Computed values

rhombohedral ordered Mg₀.₅Zn₀.₅Te₀.₅Se₀.₅ [R3m, no. 160] by r²SCAN+rVV10 => hole mass (in the ab plane) 0.40 m_e, hole mass (along c) 5.4 m_e
monoclinic manganese indium fluoride (Mn₃In₂F₈) [C2/m, no. 12] by r²SCAN+U+rVV10 => elastic constant (C44) 10.9 GPa, elastic constant (C55) 7.6 GPa, elastic constant (C66) 2.8 GPa, elastic constant (C15) -1.5 GPa, elastic constant (C25) -2.5 GPa, elastic constant (C35) -8.6 GPa